DFT results

At the r2SCAN level, the W impurity in the coherent twin boundary (Σ3 [1-10](111) symmetric tilt) of FCC Rh (1.33 solute atoms per nm²) (remark: this method missed its lab check) shows a lowest segregation energy E_seg,min with respect to the most stable solute site in bulk Rh (negative if bound) of -0.06 eV.